DFT results

With N12, we obtain for NbSbTiZr (I4/mmm, tetragonal) an E_form of -0.43 eV atom⁻¹.